First-principles data

DFT (PBE) predicts that Mg₅HgTl₃Al in #99 has a calculated density of 6.84 g cm⁻³, an energy relative to competing phases of 40 meV/atom, an E_coh per atom of 1.76 eV/atom and a N(EF) of 0.43 per eV per atom.
DD-r²SCANH with spin-orbit coupling gives SnWO4 in Cc an offset of the lowest direct gap above the band gap computed with DD-r²SCANH of 0.09 eV.